Calculated properties

With ωB97M-V/SMD//B3LYP-D4, we obtain for the first transition state in the aqueous cleavage of the Si-O bond of Si(OH)-O at a corner of the cube Si8O12, whose other corners bear H (a cluster model of SiO2) by F⁻ (3 further explicit waters, etchant at 1 mol/L, associative path; at this point: Si-F forms) a Si-F Wiberg bond order (forming bond) of 0.21. Calculations on the first TS on the Si–O cleavage pathway for F⁻ attack on the SiO2 model cluster Si(OSiH3)3-OH in aqueous solution (3 further explicit waters, etchant at 1 mol/L, associative path; at this point: Si-F forms) with ωB97M-V/SMD//B3LYP-D4 yield a Si-F Wiberg bond order (forming bond) of 0.16.